Ni2Co7Zr3 (R-3m) was studied in r2SCAN, where its states at the Fermi level per eV per atom of its element (Zr 4d) equals 0.51, its states at the Fermi level per eV per atom of its element (Co 3d) equals 0.50 and its states at the Fermi level per eV per atom of its element (Ni 3d) equals 0.27.
C12H9BrN4O (P-1) was studied in r2SCAN+rVV10, where its field gradient Vzz (O) equals -14.8 ×10²¹ V/m², its field gradient's asymmetry (O) equals 0.25, its quadrupole coupling size (O) equals 9.17 MHz, its highest NQR line (O) equals 2.72 MHz, its field gradient Vzz (Br) equals 73.5 ×10²¹ V/m² and its field gradient's asymmetry (Br) equals 0.08.
Within r2SCAN+rVV10, C16H12O2S9 (P-1) is found to have a nearest neighbours (C–H) of 1.08 Å, a nearest neighbours (C–O) of 1.22 Å, a nearest neighbours (C–C) of 1.35 Å and a nearest neighbours (C–S) of 1.70 Å.
Within r2SCAN + spin-orbit coupling, barium metatantalate (C2/m) is found to have a r2SCAN gap with the coupling of 4.49 eV. As measured, BaTa2O6 (orthorhombic) has a band gap of 4.1 eV.
Within r2SCAN, Zn6RhLa2 (P-3m1) is found to have a resistivity times mean free path along worst axis of 16.1 ×10⁻¹⁶ Ω m².
SrCaMnTiO6 (P4mm) was studied in r2SCAN+U, where its nearest neighbours (Mn–O) equals 1.86 Å, its nearest neighbours (Ti–O) equals 1.90 Å, its nearest neighbours (Ca–O) equals 2.59 Å and its nearest neighbours (Sr–O) equals 2.71 Å.
ScRuGa (P-62m) was studied in r2SCAN, where its electrons per atom (filled shells, Sc 3d) equals 1.8, its band centre from the Fermi level (filled shells, Sc 3d) equals -2.14 eV, its electrons per atom (filled shells, Ru 4d) equals 7.6, its band centre from the Fermi level (filled shells, Ru 4d) equals -2.07 eV, its electrons per atom (filled shells, Ga 4s) equals 1.2 and its band centre from the Fermi level (filled shells, Ga 4s) equals -6.84 eV.
Within r2SCAN, orthorhombic perovskite RhTbO3 is found to have a field gradient Vzz (Rh) of -3.68 ×10²¹ V/m² and a field gradient's asymmetry (Rh) of 0.77.
Within r2SCAN+rVV10, La8GeSe4S3 (R-3m) is found to have a band centre from the Fermi level (filled shells, Ge 4p) of -1.68 eV, an electrons per atom (filled shells, Se 4p) of 4.5, a band centre from the Fermi level (filled shells, Se 4p) of -4.22 eV, an electrons per atom (filled shells, S 3p) of 4.5 and a band centre from the Fermi level (filled shells, S 3p) of -4.67 eV.
hP16-tungsten triboride was studied in r2SCAN, where its absorption of a small sphere in water (400 to 700 nm) equals 9.4 μm²/μm³ and its absorption of a small sphere in water (700 to 1350 nm) equals 3.1 μm²/μm³.
MnTeS (P3m1) was studied in r2SCAN+rVV10, where its states at the Fermi level equals 0.36 per eV per atom.
PuHgCl6 (C2/m) was studied in HSE06, where its calculated least direct gap equals 2.24 eV.
Within r2SCAN, Heusler SnNi2U is found to have a colour CIELAB (L*) of 76, a colour CIELAB (a*) of -3, a colour CIELAB (b*) of 8 and a colour CIELAB (C*) of 9.
CuVSb (I4/mmm) was studied in r2SCAN + spin-orbit coupling, where its orbital moments (spins along c, V) equals -0.029 μB and its orbital moments (spins along a, V) equals -0.017 μB.
Within r2SCAN, In2PdSc (Cmcm) is found to have a reflectance (450 nm) of 48 %, a reflectance (550 nm) of 51 %, a reflectance (633 nm) of 51 % and a reflectance (650 nm) of 53 %.
Al3ZnLa2 (Fmmm) was studied in r2SCAN, where its formation energy equals -0.47 eV/atom.